Simulation summary

crystal & space group & method & volume per atom [Å³ per atom] \\
\hline
AgWO$_{3}$(OH)·H$_{2}$O & P2$_{1}$, No. 4 & r2SCAN+rVV10 & 10.3 \\
ordered Cs$_{0.5}$Rb$_{0.5}$PbF$_{3}$ & Amm2, No. 38 & DFT (r2SCAN) & 21.9 \\
BaS$_{4}$Sn$_{3}$ & R3m, No. 160 & r2SCAN+rVV10 & 27.4 \\
Cu$_{2}$In$_{2}$S$_{6}$Si & Cc, No. 9 & hybrid DFT (HSE06) & 21.2 \\
Cs2NaSbCl6 double perovskite & Fm-3m & HSE06+D3 & 30.3 \\
CuO$_{4}$Rb$_{3}$Ti & C2/m, No. 12 & DFT (r2SCAN) & 23.1 \\
TaNb2InC2 & P63/mmc & DFT (r2SCAN) & 14.1 \\
LiMg2TcN4 & Pnma & DFT (r2SCAN) & 12.7 \\
Y2Ir3Al9 & Cmcm & DFT (r2SCAN) & 16.5 \\
AlBaLaO$_{4}$ & I4mm, No. 107 & DFT (r2SCAN) & 13.6 \\
As$_{3}$Be$_{4}$K & P4/mmm, No. 123 & DFT (r2SCAN) & 17.4 \\
chalcopyrite As$_{2}$SiZn & - & r2SCAN+rVV10 & 21.2 \\